DFT results

According to transition-state theory on HSE06-D3(BJ)//r2SCAN+rVV10, the reaction O-H* + Ru(tmm)(CO)3 → O-Ru(CO)3(tmm·H)* (Ru(tmm)(CO)3 = tricarbonyl(trimethylenemethane)ruthenium) at a full inhibitor layer of tris(dimethylamino)(methyl)silane (bound by SiMe(NMe2)3 + H* → SiC5H15N2* + C2H7N; 1.4 per nm²), less one molecule per cell, on amorphous SiO2 with 4.1 OH per 100 Å² of surface (1.45 nm² periodic slab, gas held at 10 Pa) (remark: not checked against measurements; one patch of a glass that a learned potential made; the product can fall back, so it assumes a further step that takes 1 s; the slab has a lower form; with estimated vibrations) has a log10 of the net rate per site in s⁻¹ at 150 °C, ignoring competing reactions of -4.8, a log10 of the net rate per site in s⁻¹ at 250 °C, ignoring competing reactions of -4.4 and a log10 of the net rate per site in s⁻¹ at 350 °C, ignoring competing reactions of -5.6.